First-principles data

formula, symmetry, case, theory, computed band gap [eV], lab value
PtGe, No. 198, -, LDA, 0.00, "PtGe (B31, Pnma): band gap 0 eV (a metal, no gap)"
Na2SiO3, No. 36, -, HSE06@PBE, 5.68, -
NiO, -, "atomically thin sheet, +1.6% in-plane uniaxial strain perpendicular to the shortest lattice vector", PBE, 0.00, -
Li2FeSiO4, No. 38, -, MS2, 1.30, -
TiIn, No. 123, -, PBE, 0.00, -
3R-WS2, R3m, at 1.5 GPa, PBE, 0.79, "WS2 (3R, R3m) at ambient pressure: optical gap 2.07 eV"
Ge5SiN8, Pm, +0.75% uniaxial strain along [010], HSE06@PBE, 3.66, -
cinnabar-type HgTe, No. 152, -, PBEsol, 0.00, HgTe (F-43m): band gap 0.0 eV (300 K)
V3CN2, No. 12, -, BLYP, 0.00, -
LiNbS3, R3c, "-4.5% biaxial strain in the (0001) plane, other dimensions held", PBE0@PBE, 2.06, -
LiLaMo2O8, No. 82, at p = 4 GPa, HSE06@PBE, 5.27, -
Mg2SiGeO6, Cm, -, vdW-DF-cx, 3.07, -